r2SCAN with spin–orbit coupling gives free carriers (electrons) in BaAg2GeS4 [I-42m, tetragonal] a peak thermoelectric power factor per relaxation time at room temperature of 2.0 ×10¹⁰ W/(m K² s), a peak thermoelectric power factor per relaxation time at 600 K of 6.4 ×10¹⁰ W/(m K² s) and a peak thermoelectric power factor per relaxation time at 900 K of 13 ×10¹⁰ W/(m K² s). r2SCAN and HSE06 gives CuTiF6 [P-1, triclinic] an electronic part of the relative permittivity (εel) of 2.48, a lattice contribution to the static dielectric constant of 5.37, a refractive index (RI) of 1.58, an optical birefringence of 0.036, a normal-incidence reflectance below the band gap of 0.050 and an optical polarizability of 7.99 Å³ per formula unit.